DFT results

GGA-PBE run on MgZnO2 (R3m), +2% biaxial strain in the (0001) plane finished: perpendicular strain ε⊥ along the (0001) normal = -1.339 %
PET-MAD-S 1.6 (machine-learned potential) run on Sn2GeSeTe2 (#164) finished: B0 = 43 GPa